Calculated properties

isolated slab with 8 metal-atom layers built from bulk ferroelectric Pca21 Hf0.5Zr0.5O2 in the (010) orientation, spontaneous polarization along c, Hf/Zr/Hf/Zr plane sequence, top and bottom surfaces each with 2 H2O added per 27 Å²
functional: r2SCAN+rVV10
remark: not checked against measurements
longitudinal surface stress along the 5.06 Å edge of the surface cell (negative if compressive): -1.12 N/m
surface stress component perpendicular to the 5.06 Å axis (positive in tension): -1.57 N/m
unsigned shear surface stress along the cell's 5.06 Å side: 0.13 N/m